Computed values

When Mg₃Cu₃S₄Te₂ (space group P3m1) (under 2 GPa pressure) is calculated with DFT (r2SCAN) (remark: without LO-TO splitting), the highest optical phonon frequency at Γ is 417 cm-1.

When Sn₃GeS₂Se₆ (space group P3m1) (uniaxial [1-100] strain of +2.4%) is calculated with rVV10, the volume is 25.3 Å3/atom.

When ScNb₂Mn₃ (space group P4/mmm) is calculated with PET-OMat-S (machine-learned potential) (remark: without LO-TO splitting), the highest optical phonon frequency at Γ is 254 cm-1.

When Li₂In₂TeSe₃ (space group C2) is calculated with DFT (PBEsol), the volume is 27.3 Å3/atom.

We ran MN15 on InGaSSe (space group Cm) (biaxially strained by -1.5% in the (001) plane) and found that its calculated VBM–CBM gap is 3.45 eV.

When CaGeF₆ (space group R-3m) is calculated with SevenNet-0 (machine-learned potential) (remark: without LO-TO splitting), the highest optical phonon frequency at Γ is 609 cm-1.

When SnGe4SSe4 (space group R3m) (-2% uniaxial strain along [0001]) is calculated with SevenNet-l3i5 (machine-learned potential), the lowest q = 0 optical phonon frequency ν_opt (minus sign if imaginary) is 33.40 cm-1.

We ran DFT (r2SCAN) on InS (space group Pnnm) (+1.6% biaxial strain in the (001) plane) and found that its strain energy is 3.148 meV/atom and its direction-averaged in-plane stress σip (positive for tension) is 1.244 GPa.

We ran B3LYP on CaZnAsCl (space group R-3m) and found that its calculated smallest valence-to-conduction band gap at the same k-point is 2.103 eV.

When Ni₂CuGa (space group P4/mmm) is calculated with DFT (PBEsol), the compression modulus is 192 GPa.

When CsBeAs (space group P-6m2) is calculated with PET-MAD-S 1.6 (machine-learned potential), the Hill-averaged shear modulus GH is 29.43 GPa, the Hill Young's modulus EH is 70.30 GPa, the ΔE (vs. C2/m phase) is 93.48 meV/atom, the Poisson's ratio (Hill) is 0.194, the longitudinal sound velocity vl (polycrystalline) is 4.110 km s⁻¹ and the aggregate shear-wave velocity VS is 2.532 km s⁻¹.

We ran DFT (PBEsol) on alpha-CdSO4 (space group Pmn21) (remark: without LO-TO splitting) and found that its highest optical phonon frequency at Γ is 1114 cm-1.